Simulation summary

1. cubic TiC(100) deposited on tetragonal PtS(101): r²SCAN+rVV10 (remark: this method failed a lab check: work of separation) work of separation W_sep 1.32 J/m^2
2. YTe on top of ZnO(0001̄): DFT-r2SCAN interface energy per unit area -2.75 J/m^2
3. Ni₃Tc on an a-HfSiO₄ substrate: DFT-r2SCAN (remark: a learned potential made the glass) vacuum work function of the electrode cleaved from the insulator 4.439 eV, ideal work of separation with unrelaxed surfaces 1.110 J/m^2
4. Sb₃Ru on an a-HfO₂ substrate: DFT-r2SCAN (remark: a learned potential made the glass) vacuum work function of the electrode cleaved from the insulator 4.522 eV, ideal work of separation with unrelaxed surfaces 0.188 J/m^2
5. a-Mg₀.₆La₀.₄O₁.₂ on GaN: dielectric-dependent PBE0 (remark: a learned potential made the glass) calculated dielectric film band gap (E_g) 5.392 eV
6. a-Ga₀.₇Ta₀.₃O₁.₅₄N₀.₁₇ on SiGe: dielectric-dependent PBE0 (remark: a learned potential made the glass; this method failed its lab check) calculated dielectric film band gap (E_g) 4.976 eV
7. crystalline Ru3Zr on amorphous ZrO2 with 7 O/nm² between them: r²SCAN with HSE06 band edges (remark: a learned potential made the glass; doubtful) hole injection barrier 3.534 eV
8. 1L-PtSSe/1L-PtSe₂: r²SCAN+rVV10 with HSE06 band edges conduction band offset E_c(PtSSe) − E_c(PtSe₂) 0.207 eV
9. gallium substitutional impurity on the silicon site at the interface between SiO₂ and 4H-SiC(0001), incorporated dose: 1.74x10^14 at/cm2: DFT-r2SCAN (remark: an idealized interface; this method failed its lab check) interface segregation energy relative to bulk 4H-SiC -0.24 eV
10. RhGe on top of InAlAs₂(001): r²SCAN with HSE06 band edges (remark: this method failed a lab check: a barrier's change between two contacts on one III–V crystal; this method failed a lab check: a barrier's change between two nitrides or other such compounds on Si or Ge) electron injection barrier 0.68 eV, hole injection barrier 0.68 eV
11. P in place of Ge or Si at the interface of SiO2 on Si0.75Ge0.25(001), 0.83×10¹⁴ per cm²: DFT-r2SCAN (remark: a nearly equal site gives another shift; an idealized interface; this method failed its lab check) energy of segregation to the interface from within Si₀.₇₅Ge₀.₂₅ -0.16 eV
12. Mo(110)/Ti-terminated Ti₂GaC(0001) stack: r²SCAN+rVV10 work of separation W_sep 4.97 J/m^2, metal–substrate work of adhesion W_a (not exceeding 2σ_metal) 4.97 J/m^2, equilibrium wetting angle θ_eq 62 degrees, interfacial distance 2.43 Å